PBEsol run on the Σ3 (7 7 -11)/(-5 -5 13)[1-10] asymmetric tilt grain boundary in fcc Cu (remark: not checked against measurements; a lower structure may exist) finished: work of separation = 3.08 J/m²